Computed values

formula; symmetry; theory; result
F₆HgMgSr; P3̄1c, #163; r2SCAN; average volume per atom 15.4 Å^3/atom
BaK₂O₂; P3̄m1, #164; r2SCAN + spin-orbit coupling; "VB spin splitting 0.00 meV; k-linear spin-splitting coefficient of the valence band 0.00 eV Å; SOC-induced conduction-band spin splitting 0.00 meV; spin-splitting parameter α of the conduction band 0.00 eV Å"
Cs₂I₅In; I4mm, #107; r2SCAN shifted to the HSE06 gap + spin-orbit coupling; "static refractive index n(0) 1.93; high-frequency dielectric constant ε_∞ 3.73; refractive index at a wavelength of 589 nm 2.07; Δn(λ → ∞) 0.094; birefringence at a wavelength of 589 nm 0.157; E_onset (direct absorption, α = 1/μm) 2.31 eV"
In₂La₄Zn; R3̄m, #166; r2SCAN; "La 5d partial density of states at the Fermi level per eV per La atom 0.88; La 4f partial density of states at the Fermi level per eV per La atom 0.064; Zn 3d partial density of states at the Fermi level per eV per Zn atom 0.004; In 5s partial density of states at the Fermi level per eV per In atom 0.016; In 5p partial density of states at the Fermi level per eV per In atom 0.51"